Simulation summary

Fe1 O7 P2 Rb1 (space group P2_1/c) by r2SCAN+U → net magnetic moment μ 0.00 μ_B/atom
Ac2IrBr (space group R-3m) by r2SCAN meta-GGA → net magnetic moment μ 0.00 μ_B/atom
defect chalcopyrite HgGa2S4 (space group I-4) by r2SCAN+rVV10 → net magnetic moment μ 0.00 μ_B/atom
S3 Sb1 Sc4 (space group P6_3/mmc) by r2SCAN meta-GGA → net magnetic moment μ 0.00 μ_B/atom
Mn1 O3 Yb1 (space group Pnma) by HSE06 hybrid DFT → net magnetic moment μ 1.00 μ_B/atom
Co3Ni2 (space group R-3m) by r2SCAN meta-GGA → net magnetic moment μ 1.39 μ_B/atom [experimental value: Co0.6Ni0.4 (alloy, Fm-3m): saturation moment per atom 1.33 μB]
Cd3 Gd1 (space group P6_3/mmc) by r2SCAN meta-GGA → net magnetic moment μ 0.00 μ_B/atom
Al3 Cr1 O6 (space group R3) by r2SCAN meta-GGA (remark: the magnetic order is undecided) → net magnetic moment μ 0.30 μ_B/atom
Hg2PI (space group Pnma) by HSE06+D3 → net magnetic moment μ 0.00 μ_B/atom
LiAl2Te3I (space group Pma2) by r2SCAN+rVV10 → net magnetic moment μ 0.00 μ_B/atom
B4 Ga3 Nd1 O12 (space group R3) by r2SCAN+rVV10 (remark: 4f moments left out) → net magnetic moment μ 0.00 μ_B/atom
Cs2 S4 W1 (space group Pnma) by r2SCAN+rVV10 → net magnetic moment μ 0.00 μ_B/atom
Ag1 Ga1 Te3 Zn1 (space group Cm) by r2SCAN meta-GGA → net magnetic moment μ 0.00 μ_B/atom
B10 Pt1 Sr2 (space group Pbam) by HSEsol → net magnetic moment μ 0.00 μ_B/atom
RaMg2Sb2 (space group P-3m1) by r2SCAN+rVV10 → net magnetic moment μ 0.00 μ_B/atom
Pd3 Te4 (space group C2/m) by optB86b-vdW → net magnetic moment μ 0.00 μ_B/atom
Co1 Cu2 O6 Te1 (space group I2_12_12_1) by r2SCAN+U → net magnetic moment μ 0.00 μ_B/atom
Sc3Se2S2 (space group C2/m) by r2SCAN meta-GGA → net magnetic moment μ 0.00 μ_B/atom
Al1 B2 Ti2 (space group Cmmm) by r2SCAN meta-GGA → net magnetic moment μ 0.00 μ_B/atom
Ba1 Sb2 Th1 (space group R-3m) by r2SCAN meta-GGA → net magnetic moment μ 0.00 μ_B/atom
BaLa2Sc2O7 (space group P42/mnm) by HSE06 hybrid DFT → net magnetic moment μ 0.00 μ_B/atom
Ba1 Mg2 P2 (space group P-3m1) by r2SCAN meta-GGA → net magnetic moment μ 0.00 μ_B/atom
Fe1 Mn2 O6 Ta1 (space group R3) by HSE06 hybrid DFT → net magnetic moment μ 0.00 μ_B/atom
Ag1 P2 S6 V1 (space group P1) by r2SCAN+rVV10 (remark: the magnetic order is undecided) → net magnetic moment μ 0.20 μ_B/atom